Computed values

Formula & Space group & Theory & Result \\
\hline
AgAl & P2$_{1}$/m, No. 11 & r2SCAN & average partial charge on silver by Bader partitioning -1.04 e; average partial charge on aluminum by Bader partitioning 1.04 e \\
elpasolite Rb$_{2}$KHoF$_{6}$ & Fm$\bar{3}$m, No. 225 & r2SCAN & electron effective mass 0.54 m₀ \\
K$_{2}$FeF$_{5}$·H$_{2}$O & C2/c, No. 15 & r2SCAN+U & largest sphere-integrated spin magnetic moment 4.07 μ_B \\
TlGaSi$_{3}$O$_{8}$ & P$\bar{1}$, No. 2 & r2SCAN & average partial charge on thallium by Bader partitioning 0.85 e; average partial charge on gallium by Bader partitioning 2.03 e; average partial charge on silicon by Bader partitioning 3.35 e; average partial charge on oxygen by Bader partitioning -1.62 e \\
Fe$_{7}$Sn$_{8}$ & P2/m, No. 10 & r2SCAN & 11 component of the elastic stiffness tensor in Voigt notation 176 GPa; 12 component of the elastic stiffness tensor in Voigt notation 42.0 GPa; 13 component of the elastic stiffness tensor in Voigt notation 52.4 GPa; 22 component of the elastic stiffness tensor in Voigt notation 152 GPa; 23 component of the elastic stiffness tensor in Voigt notation 56.7 GPa; 33 component of the elastic stiffness tensor in Voigt notation 134 GPa \\
ThNCl & P4/nmm, No. 129 & r2SCAN & average Bader volume of Th 19.6 Å^3; average Bader volume of N 13.3 Å^3; average Bader volume of Cl 25.8 Å^3 \\
Na$_{2}$SnH$_{2}$F$_{8}$ & C2/m, No. 12 & r2SCAN & average Bader volume of Na 8.2 Å^3; average Bader volume of Sn 9.3 Å^3; average Bader volume of H 0.9 Å^3; average Bader volume of F 15.6 Å^3 \\
YNiGe3 & Cmmm & r2SCAN & average partial charge on yttrium by Bader partitioning 1.68 e; average partial charge on nickel by Bader partitioning -0.55 e; average partial charge on germanium by Bader partitioning -0.38 e \\